Computed values

Calculations on ZrTiMoCo [P4mm] with DFT-LDA yield a density of states N(E) averaged over approximately EF ± 0.2 eV of 1.006 states/eV per atom, a ⟨vF⟩ of 2.698 10⁵ m/s and a largest atomic spin magnetic moment of 0.000 Bohr magnetons.
Calculations on tetragonal YFeIrSi2 [I-4m2] (+2% isotropic strain within the (001) plane) with r2SCAN meta-GGA yield a density of states N(E) averaged over approximately EF ± 0.2 eV of 0.382 states/eV per atom, a strain energy per atom of 13.09 meV per atom and an avg. in-plane stress (+ = tension) of 6.601 GPa.
Calculations on orthorhombic Nb2WCo5 [Imm2] (lattice fixed to that of Nb2WMo5) with r²SCAN+rVV10 yield a density of states N(E) averaged over approximately EF ± 0.2 eV of 1.040 states/eV per atom, a spin polarisation near the Fermi level of -16.57 % and a largest atomic spin magnetic moment of 2.103 Bohr magnetons.
With LAK, we obtain for monoclinic GaAl7N2As6 [Pm] a density of states N(E) averaged over approximately EF ± 0.4 eV of 0.068 states/eV per atom.